[r2SCAN+rVV10] Si(100)-p(2×2), bare, with buckled dimers, reaction AlMe2* → AlMe* + Me* (further dissociation; following AlMe3 → AlMe2* + Me*; the grafted Al is bonded to two Si of the surface), slab area 1.18 nm² per cell (remark: its k-points omit Γ, so the gap may be too wide): highest occupied level of the slab (before the step, relative to vacuum) = -5.13 eV, lowest unoccupied level of the slab (before the step, relative to vacuum) = -4.59 eV
[binary-encounter-Bethe (BEB) theory on G0W0 levels//ωB97X-D3(BJ)] gaseous ZnPh2, name: diphenylzinc (remark: not checked against measurements): electron energy at the peak of the ionization cross section = 73 eV
[rev-vdW-DF2] AlH(CH3) adsorbed on the Al-terminated RuAl(100) surface pre-covered by 13.0 F nm⁻², cell cross-section 1.07 nm^2 (remark: this method missed its lab check on clean surfaces; a bond is so stretched that an adsorbate may be little more than its pieces; the layer rearranges into a higher form than its reference, and a lower one may exist): formation energy (against Al(s) and CH4(g)) = -2.81 eV
[TASK on r2SCAN+rVV10 geometries] shorted Hf0.5Zr0.5O2 FeCAP (Pca21 phase, (001) orientation) with RuAl(110) on both sides, 8 cation planes thick, ordered alloy, CsCl-type RuAl strained to fit the film, abrupt single-domain model, polarization counted from cubic fluorite, with 1/2 N added for each outermost cation at its top interface, at the bottom electrode (remark: the same calculation in r2SCAN+rVV10 missed its lab check; includes any change in the interface's bonding): change in the electron barrier on polarization switching (pointing away from the electrode minus toward it) = -0.08 eV
[RPBE ΔSCF on r2SCAN+rVV10 geometries] clean (010)-oriented NiSi surface (Pnma convention, b shorter than a and c), surface Si atom (bonded to 4 Ni and Si, and to O of the adsorbate; 0.1 Å above the adsorbate-free surface's top heavy atom; one of 3 alike) beside intact adsorbed Ti(OMe)4, adsorption density 0.89 nm⁻² (remark: its lab check passed, but had no case like this; the thin slab distorts; the surface is metastable, as it has a lower form; partly dissociated, with a bond stretched by over 18%): core-level Si 2p3/2 binding energy (from the Fermi level, calibrated to one measured line) = 100.07 eV, core-level Si 2p3/2 binding-energy shift (relative to the substrate's own line) = 0.40 eV
[collision-limit rate theory on PBE0-D3(BJ)//ωB97X-D3(BJ)] the gas-phase ligand exchange Sc(C2H5)2Br + Zn(C2H5)2 → Sc(C2H5)3 + Zn(C2H5)Br (remark: not checked against measurements; no saddle was found, and the real rate may be far lower): log10 of an upper bound on the rate constant in cm³ molecule⁻¹ s⁻¹ (100 °C, high-pressure limit) = -19.1, log10 of an upper bound on the rate constant in cm³ molecule⁻¹ s⁻¹ (200 °C, high-pressure limit) = -17.0, log10 of an upper bound on the rate constant in cm³ molecule⁻¹ s⁻¹ (300 °C, high-pressure limit) = -15.6, log10 of an upper bound on the rate constant in cm³ molecule⁻¹ s⁻¹ (400 °C, high-pressure limit) = -14.6
[DFT-r2SCAN] monoclinic ZrO2 in P2_1/c, #14, native O interstitial, M_tot = 1 μ_B at q = -1, M_tot = 0 μ_B at q = -2 (remark: one charge is never the lowest (negative U); the host also self-traps holes; from an extrapolated curve; such barriers missed their lab check, and real ones can be far lower): classical capture barrier from the configuration-coordinate curves (hole capture at charge -2) = 0.00 eV, Marcus capture barrier (hole capture at charge -2) = 0.00 eV
[optB88-vdW on rev-vdW-DF2 geometries] bare Rh(111), ordered monolayer of C6H6O (R-OH → RO* + ½ H2, R = phenyl), 4.6 molecules per nm², 2 per cell (remark: this kind of calculation missed its lab check; such changes were mostly too negative; noisy by about 0.05 eV): change in work function on coating = -1.40 eV
[HSE06 on r2SCAN geometries] Pt dissolved interstitially in a-SiCN:H with 39% H, charge state q = +1, electron chemical potential at midgap, average over the cells' most stable sites (remark: not checked against measurements; the glass is a bond-switching model): solution energy (against a free Pt atom) = -2.61 eV
[r2SCAN+rVV10//rev-vdW-DF2] Sc(Me-amd)3 adsorbed on Al/Sc-terminated Al3Sc(111) precovered with 2.0 Me-amd per nm², 2.03 nm² cell, Me-amd: N,N'-dimethylacetamidinate (remark: the same calculation in rev-vdW-DF2 missed its lab check on clean surfaces; it binds differently on the clean surface): change in adsorption energy from the clean surface (positive if weaker) = 1.88 eV
[r2SCAN on HSE06 geometries] ordered Hf0.5Zr0.5O2 in Pc, #7, W incorporated on the Hf sublattice complexed with an O monovacancy, polar orthorhombic phase, Hf and Zr in alternate (001) planes, charge +1, spin 1/2, on the O site with 2 Hf and 2 Zr at a mean 2.19 Å, about C1 symmetry, nucleus: Hf with 7 O at 2.04 to 2.24 Å, 3.5 Å from the atom with the most spin: net spin on the atom (in its Voronoi cell) = 0.003 electrons
[r2SCAN+rVV10] wurtzite ZnO with 25% Ca on the cation sublattice, (0001) film, in-plane biaxial strain -2%, a single quasi-random Zn36Ca12O48 configuration (remark: this method missed its lab check): optical permittivity perpendicular to c = 3.91, optical permittivity along c = 3.99